We ran r²SCAN on the Si-terminated fluorite CoSi2(111) / 4 atomic planes of bcc W(110) / Si-terminated fluorite CoSi2(111) junction (bottom-up layer order, 8:15:8 surface meshes in the common cell, largest strain 3.4%, in-plane misorientation of close-packed rows 5° between layers 1 and 2 and 5° between layers 2 and 3, crystal axes of the two leads aligned) (remark: this method missed its lab check; an idealized interface) and found that its work of adhesion (between the W and the upper CoSi2) is 3.66 J/m².
When the fcc Cu(111)/TaN(111)/fcc Cu(111) junction with 7 atomic layers of N-terminated rock-salt TaN (bottom-up layer order, 13:9:13 surface meshes in the common cell, largest strain 1.5%, in-plane misorientation of close-packed rows 14° between layers 1 and 2 and 14° between layers 2 and 3, crystal axes of the two leads aligned) is calculated with RPBE (remark: the same calculation in r2SCAN missed its lab check; an idealized interface; a layer is distorted or partly rebuilt), the work of adhesion (between the TaN and the upper Cu) is 0.30 J/m².
We ran RPBE on the hcp Ru(0001) / Mo-terminated W5Si3-type Mo5Si3(110) junction (lower crystal first, 16:3 ratio of surface cells, max. strain 1.3%, 9° between close-packed directions of adjacent crystals) (remark: the same calculation in r2SCAN missed its lab check; an idealized interface; a lower structure may exist) and found that its work of adhesion (between the lower Ru and the upper Mo5Si3) is 4.13 J/m².
We ran r²SCAN on the Ti/Al interphase boundary with (0001)_hcp and (111)_fcc contact planes (listed bottom to top, strain ≤ 2%, close-packed rows parallel) (remark: this method missed its lab check; an idealized interface) and found that its work of adhesion (between the lower Ti and the upper Al) is 3.66 J/m².
When the Ta-terminated rock-salt TaN(111) / Al-terminated θ-CuAl2(110) junction (lower crystal first, 7:3 ratio of surface cells, max. strain 1.6%, 17° between close-packed directions of adjacent crystals) is calculated with r²SCAN (remark: this method missed its lab check; an idealized interface; a lower structure may exist), the work of adhesion (between the lower TaN and the upper CuAl2) is 3.50 J/m².
When the bcc W(110) / B20 CoSi(001) junction (listed from the bottom up, matched at 8:3 surface cells, strained by up to 1.9%, each crystal's close-packed rows turned from the last one's by 10°) is calculated with GGA-PBEsol (remark: the same calculation in r2SCAN missed its lab check; an idealized interface), the work of adhesion (between the lower W and the upper CoSi) is 4.27 J/m².
We ran r²SCAN on the Ti-terminated rock-salt TiN(111) / hcp Ru(0001) junction (lower crystal first, 7:9 ratio of surface cells, max. strain 1.2%, 19° between close-packed directions of adjacent crystals) (remark: this method missed its lab check; an idealized interface) and found that its work of adhesion (between the lower TiN and the upper Ru) is 5.18 J/m².
When the coincidence interface of C54 TiSi2(001) with bcc Ta(110) (matched at 6:15 surface cells, rotated by 10.7°, Ta strained by 1.6% and 0.2%, with a the shortest axis and c the longest) is calculated with GGA-PBEsol (remark: the same calculation in r2SCAN missed its lab check; an idealized interface), the work of adhesion is 4.06 J/m² and the work of separation (each face keeping its interfacial atoms) is 4.10 J/m².
We ran r²SCAN on the hcp Ru(0001) / 1 atomic plane of bcc Mo(110) / hcp Ru(0001) junction (listed from the bottom up, matched at 15:14:15 surface cells, strained by up to 1.8%, each crystal's close-packed rows turned from the last one's by 11° then 11°) (remark: this method missed its lab check; an idealized interface; a layer is distorted or partly rebuilt) and found that its work of adhesion (between the Mo and the upper Ru) is 5.58 J/m².
We ran GGA-PBEsol on the bcc Mo(110) / L12 Al3Li(111) junction (ordered bottom → top, 12:3 lateral supercell, strained ≤2.5%, close-packed directions in parallel) (remark: the same calculation in r2SCAN missed its lab check; an idealized interface) and found that its work of adhesion (between the lower Mo and the upper Al3Li) is 3.75 J/m².
We ran GGA-PBEsol on the bcc Mo(110) / D022 Al3Ti(112) junction (ordered bottom → top, 12:3 lateral supercell, strained ≤0.8%, close-packed directions in parallel) (remark: the same calculation in r2SCAN missed its lab check; an idealized interface) and found that its work of adhesion (between the lower Mo and the upper Al3Ti) is 4.36 J/m².
We ran RPBE on the L12 Al3Sc(111) / 1 atomic plane of rock-salt TiN(001) / L12 Al3Sc(111) junction (stacked bottom to top, 3:10:3 surface unit cells, max. strain 2.3%, parallel close-packed directions, aligned electrodes) (remark: the same calculation in r2SCAN missed its lab check; an idealized interface) and found that its work of adhesion (between the TiN and the upper Al3Sc) is 1.24 J/m².
We ran GGA-PBEsol on the L12 Al3Sc(111) / 4 atomic planes of bcc Ta(110) / L12 Al3Sc(111) junction (bottom-up layer order, 4:15:4 surface meshes in the common cell, largest strain 4%, in-plane misorientation of close-packed rows 22° between layers 1 and 2 and 22° between layers 2 and 3, crystal axes of the two leads aligned) (remark: the same calculation in r2SCAN missed its lab check; an idealized interface) and found that its work of adhesion (between the Ta and the upper Al3Sc) is 3.18 J/m².
We ran GGA-PBEsol on the L12 Al3Sc(111) / 3 atomic planes of Ta-terminated rock-salt TaN(111) / L12 Al3Sc(111) junction (bottom-up layer order, 4:13:4 surface meshes in the common cell, largest strain 2.1%, in-plane misorientation of close-packed rows 14° between layers 1 and 2 and 14° between layers 2 and 3, crystal axes of the two leads aligned) (remark: the same calculation in r2SCAN missed its lab check; an idealized interface) and found that its work of adhesion (between the TaN and the upper Al3Sc) is 3.65 J/m².
We ran GGA-PBEsol on the bcc Mo(110) / 4 atomic planes of bcc Nb(110) / bcc Mo(110) junction (listed from the bottom up, strained by up to 3.1%, close-packed rows parallel) (remark: the same calculation in r2SCAN missed its lab check; an idealized interface) and found that its work of adhesion (between the Nb and the upper Mo) is 5.74 J/m².
When the Mo2N (fcc metal with ordered N in half of its octahedral holes)(001) / fcc Cu(111) junction (lower crystal first, 3:10 ratio of surface cells, max. strain 1.5%, 14° between close-packed directions of adjacent crystals) is calculated with r²SCAN (remark: this method missed its lab check; an idealized interface), the work of adhesion (between the lower Mo2N and the upper Cu) is 2.41 J/m².
We ran GGA-PBEsol on the fcc-Rh(111)/C11b-WSi2(110) interface (ordered bottom → top, 3:1 lateral supercell, strained ≤1.7%, close-packed directions in parallel) (remark: the same calculation in r2SCAN missed its lab check; an idealized interface) and found that its work of adhesion (between the lower Rh and the upper WSi2) is 5.12 J/m².
When the hcp Ti(0001) / L12 Al3Sc(111) junction (ordered bottom → top, 4:1 lateral supercell, strained ≤0.8%, close-packed directions in parallel) is calculated with r²SCAN (remark: this method missed its lab check; an idealized interface), the work of adhesion (between the lower Ti and the upper Al3Sc) is 3.33 J/m².
When the hcp Ru(0001) / P-3m1 Pt2Al3(11-20) junction (listed from the bottom up, matched at 12:2 surface cells, strained by up to 2.1%, close-packed rows parallel) is calculated with GGA-PBEsol (remark: the same calculation in r2SCAN missed its lab check; an idealized interface), the work of adhesion (between the lower Ru and the upper Pt2Al3) is 3.73 J/m².
We ran GGA-PBEsol on the coincidence interface of RuAl(110) with Si-terminated 3C-SiC(111) (13:20 lattice match, 16.1° rotation, strains of 0.8% and -1.3% in SiC) (remark: the same calculation in r2SCAN missed its lab check; an idealized interface; its electronic or magnetic state is unsure) and found that its work of adhesion is 4.19 J/m².
We ran r²SCAN on the C11b MoSi2(110)/TaN(111)/C11b MoSi2(110) junction with 7 atomic layers of Ta-terminated rock-salt TaN (stack listed bottom to top, 3:7:3 surface unit cells, maximum strain 3.3%, twist between close-packed rows of successive crystals 19° then 19°) (remark: this method missed its lab check; an idealized interface; a lower structure may exist) and found that its work of adhesion (between the TaN and the upper MoSi2) is 4.75 J/m².
We ran r²SCAN on the CsCl-type NiAl(110) / Si-terminated fluorite NiSi2(111) junction (listed from the bottom up, matched at 12:11 surface cells, strained by up to 1.8%, each crystal's close-packed rows turned from the last one's by 6°) (remark: this method missed its lab check; an idealized interface) and found that its work of adhesion (between the lower NiAl and the upper NiSi2) is 2.05 J/m².
We ran GGA-PBEsol on the bcc W(110) / D022 Al3Nb(112) junction (listed from the bottom up, matched at 12:3 surface cells, strained by up to 1%, close-packed rows parallel) (remark: the same calculation in r2SCAN missed its lab check; an idealized interface) and found that its work of adhesion (between the lower W and the upper Al3Nb) is 4.56 J/m².
We ran RPBE on the fcc Cu(111) / Al3-terminated C15 Al2Ca(111) junction (lower crystal first, 19:4 ratio of surface cells, max. strain 1.2%, 23° between close-packed directions of adjacent crystals) (remark: the same calculation in r2SCAN missed its lab check; an idealized interface; a layer is distorted or partly rebuilt) and found that its work of adhesion (between the lower Cu and the upper Al2Ca) is 1.96 J/m².
When the coincidence interface of tetragonal MoSi2(110) with Si-terminated 3C-SiC(111) (matched at 4:9 surface cells, rotated by 0.1°, SiC strained by -2% and -2.3%) is calculated with r²SCAN (remark: this method missed its lab check; an idealized interface), the work of adhesion is 3.28 J/m².
We ran RPBE on the hcp Ti(0001) / bcc Mo(110) junction (listed from the bottom up, matched at 14:15 surface cells, strained by up to 0.7%, close-packed rows parallel) (remark: the same calculation in r2SCAN missed its lab check; an idealized interface) and found that its work of adhesion (between the lower Ti and the upper Mo) is 4.30 J/m².
We ran r²SCAN on the fcc Ir(111)–C40 NbSi2(0001) contact (ordered bottom → top, 3:1 lateral supercell, strained ≤0.9%, close-packed directions in parallel) (remark: this method missed its lab check; an idealized interface) and found that its work of adhesion (between the lower Ir and the upper NbSi2) is 5.20 J/m².
When the hcp Ru(0001) / 2 atomic planes of bcc Ta(110) / hcp Ru(0001) junction (stack listed bottom to top, 11:9:11 surface unit cells, maximum strain 0.1%, twist between close-packed rows of successive crystals 5° then 5°) is calculated with GGA-PBEsol (remark: the same calculation in r2SCAN missed its lab check; an idealized interface), the work of adhesion (between the Ta and the upper Ru) is 5.58 J/m².
We ran GGA-PBEsol on the Os/Rh interphase boundary with (0001)_hcp and (111)_fcc contact planes (listed bottom to top, strain ≤ 0.9%, close-packed rows parallel) (remark: the same calculation in r2SCAN missed its lab check; an idealized interface) and found that its work of adhesion (between the lower Os and the upper Rh) is 5.87 J/m².
When the coincidence interface of tetragonal MoSi2(110) with Ti(0001) (heterointerface cell of 4:9 surface cells at 0.1°, Ti lattice strained to fit by 2.8% and 2.5%) is calculated with RPBE (remark: the same calculation in r2SCAN missed its lab check; an idealized interface), the work of adhesion is 3.52 J/m².
When the interface of fcc Cu(111) with overlying CrB-type ZrAl(001) (lower crystal first, 20:6 ratio of surface cells, max. strain 1.1%, 2° between close-packed directions of adjacent crystals) is calculated with GGA-PBEsol (remark: the same calculation in r2SCAN missed its lab check; an idealized interface), the work of adhesion (between the lower Cu and the upper ZrAl) is 2.99 J/m².
We ran RPBE on the fcc-Cu(111)/C11b-Re2Al(103) interface (lower crystal first, 18:5 ratio of surface cells, max. strain 1.5%, 3° between close-packed directions of adjacent crystals) (remark: the same calculation in r2SCAN missed its lab check; an idealized interface) and found that its work of adhesion (between the lower Cu and the upper Re2Al) is 2.76 J/m².